DFT results

tetragonal Co2Fe3Rh (P4/mmm, no. 123), (110) face, 8.1-Å-thick slab | DFT (PBEsol) | work function 4.96 eV
Sc2SiO5 (I41/amd) | MACE-MPA-0 (machine-learned potential) | energy of formation -3.42 eV per atom
monoclinic S2Se2V5 (C2/m, no. 12), neutral antisite vanadium on the selenium sublattice, vs. pure elements, 27 atoms/cell | MS-PBEl (remark: doubtful: it includes the strain energy of another functional's geometry) | defect formation energy 3.07 eV
tetragonal Ge3Pd4SiSr2 (P-4m2, no. 115), platinum on the palladium site (site 3 of 3), 1/16 substitution | r2SCAN meta-GGA | substitution energy -0.57 eV
hexagonal Cu3Ir (P63/mmc, no. 194), (10-10) face, 9.0-Å-thick slab | DFT (PBEsol) | work function 4.99 eV
monoclinic AlAsB5P5 (Pm, no. 6), neutral phosphorus-site vacancy (site 2 of 5), 24-atom supercell | DFT-LDA (remark: doubtful: the cell, or its vacuum, may be too small for this result) | calculated widest gap near the Fermi level 0.247 eV
tetragonal Na4O4Pt (I4/m, no. 87) | r²SCAN+rVV10 (remark: doubtful: a missing or small moment may come from starting with too little spin, or none) | calculated band gap 0.00 eV
monoclinic CuNiZr2 (P21/m, no. 11), (001) face, 17.8-Å-thick slab | r²SCAN+rVV10+SOC | density of states within about 0.2 eV of the Fermi level 0.812 states/eV per atom
tetragonal Au5Ca4In (P4/mmm, no. 123), (110) face, 10.1-Å-thick slab | PET-MAD-S 1.6 (machine-learned potential) | surface energy 0.64 J/m²
rhombohedral Cu2RuY4Zn (R-3m, no. 166), (11-20) face, 7.3-Å-thick slab | MACE-MPA-0 (machine-learned potential) | surface energy 0.99 J/m²
trigonal Cu2Rh (P-3m1, no. 164), (0001) face, 6.3-Å-thick slab | r2SCAN meta-GGA | mean distance to the nearest neighbour 2.610 Å | distance between the film's outermost nuclei 4.255 Å | shortest distance between two atoms 2.610 Å
rhombohedral MgPd4Sn2 (R-3m, no. 166), (0001) face, 14.5-Å-thick slab | HSE06 hybrid DFT | calculated band gap 0.00 eV
AuAsO3 (C2/m), neutral O vacancy (2-fold site), 30-atom cell, from the pure elements | DFT (PBEsol) | defect formation energy 2.83 eV
tetragonal CuO7Si2Sr2 (P-421m, no. 113) | r²SCAN+D4 | energy of formation -2.85 eV per atom
Pt3PdNi4 (P4mm), (110) surface, 5.7 Å film | HSE06 hybrid DFT (remark: doubtful) | work function 4.77 eV
monoclinic Al5As3Sb2 (Cm, no. 8), (010) face, 8.3-Å-thick slab | HSEsol | calculated band gap 1.54 eV